DFT-PBE predicts that a neutral Ge_i center in ordered Sn0.8Ge0.2Se0.2Te0.8 [Cm, no. 8] (relative to the pure elements, supercell of 30 atoms) (remark: doubtful: it includes the strain energy of another functional's geometry) has a defect formation energy of 2.73 eV.